Simulation summary

According to r2SCAN+rVV10, Ti_4 cluster on the clean distorted cubic TaN(100) surface (most stable cluster geometry obtained, surface reaction not included) (remark: this method missed its lab check; rests on an intact structure that is metastable against reacting with the surface; the slab's magnetism may be an artefact; a soft, vacancy-free slab, unlike the real crystal) has a −E_form per atom of the adsorbed cluster, relative to isolated adatoms (positive = stable) of 0.97 eV, a detachment energy of one atom to an isolated adatom of 1.90 eV, an E_f/atom, referenced to the bulk metal of 0.45 eV, an energy released per atom on forming the adsorbed cluster from free gas-phase atoms (positive if exothermic) of 4.42 eV and a dissociation energy into adsorbed 2-atom and 2-atom clusters of 1.72 eV.